{"formula": "SiGe", "sg": "Imm2", "xc": "PBE", "unit-cell edge length a [angstrom]": 3.974, "cell parameter along the b axis [angstrom]": 11.90, "unit cell dimension c [angstrom]": 5.609, "mass per unit volume [g/cc]": 3.784, "mean nearest-neighbour (NN) spacing [angstrom]": 2.399, "smallest separation between any silicon atom and another atom [angstrom]": 2.367}
{"formula": "cubic CsPbBr3", "sg": "Pm-3m", "xc": "HSE06@PBE", "remark": "doubtful: the k-mesh, or the interpolation on it, may be too coarse", "calculated band gap [eV]": 2.4}
{"formula": "Mg3Zn2Cd3S8", "sg": "Pm", "xc": "r2SCAN", "directional harmonic mean hole mass ⟨1/mh*⟩⁻¹ [m0]": 0.586}
{"formula": "Fe3Co2Pt", "sg": "P4/mmm", "xc": "MACE-MPA-0 (machine-learned potential)", "V/N [Å^3/atom]": 13}
{"formula": "TiSeTe", "sg": "Pm", "case": "cell parameters taken from MoSeTe", "xc": "LDA", "DOS near EF (about ±0.4 eV) [states/eV per atom]": 0.472}
{"formula": "Sc3Co9Sn3Si2", "sg": "P-62m", "xc": "PBE", "maximum atom-resolved spin moment [Bohr magnetons]": 0.000}
{"formula": "Ba3La2S6", "sg": "I4/mmm", "xc": "PET-OMAD-S (machine-learned potential)", "remark": "without LO-TO splitting", "highest optical phonon frequency at Γ [cm-1]": 326}
{"formula": "AuAlCr4S8", "sg": "F-43m", "case": "treated as non-magnetic", "xc": "PBE", "energy referenced to the state obtained from a ferromagnetic (FM) initial guess [meV per Cr atom]": 605.5}